First-principles data

PET-MAD, on structures that it relaxed and DFT didn't run on Sc2Pt3Si5 (space group Ibam), (101) surface (remark: on (101), S next to Sc, H to Pt and Sc) finished: H₂S dissociation barrier from the adsorbed state, with energies and relaxed structures from a machine-learned interatomic potential = 0.16 eV, ETS for H₂S dissociation (relaxed and evaluated with an ML potential) = -0.61 eV
PET-MAD, on structures that it relaxed and DFT didn't run on Cu₇Al (space group Fm-3m), (111) slab (remark: on the Cu side of (111), nearest to Cu) finished: H₂S dissociation barrier from the adsorbed state, with energies and relaxed structures from a machine-learned interatomic potential = 0.18 eV, ETS for H₂S dissociation (relaxed and evaluated with an ML potential) = -0.32 eV, dissociative adsorption energy of H₂S with fragments on neighboring sites, relaxed and evaluated with a machine-learned potential = -1.34 eV